Simulation summary

Task: estimate the DFT (r2SCAN) result for a Zn atom (bonded to 4 O; 3.34 Å from the defect) at an O vacancy (charge 0; the missing O was bonded to 3 In and 1 Zn; nearest metals In at 1.5 Å, In at 2.0 Å, Zn at 2.8 Å, In at 2.8 Å and In at 3.3 Å) in low-density a-InGaZnO<sub>4</sub> model with ρ = 5.24 g·cm⁻³ (remark: such values missed their lab check; a learned potential made the glass).
Answer: quadrupole coupling C_Q of ⁶⁷Zn -22.6 MHz and field-gradient asymmetry η 0.30